DFT results

r2SCAN+U+rVV10 gives LiV(HPO4)2 (P21212, orthorhombic) (element: Li) an average binding energy per Li atom of 4.05 eV, an average voltage for complete lithium deintercalation of 4.05 V, a volume expansion on Li insertion, relative to the empty host of 1.2 % and an energy above competing phases after complete Li removal of 21 meV per atom.
HSE06+D3 gives lithium vanadium fluorophosphate (P-1, triclinic) (element: Li) an average binding energy per Li atom of 4.07 eV, an average voltage for complete lithium deintercalation of 4.07 V, a volume expansion on Li insertion, relative to the empty host of 7.6 % and a computed Eg (Li fully extracted) of 2.87 eV.